trigonal Cd₅MgS₄Te₂ in P3m1 | M06-SX | computed lowest direct bandgap 0.804 eV
rhombohedral Hf₂FeZn₃ in R3̄m | PBEsol | incompressibility 132 GPa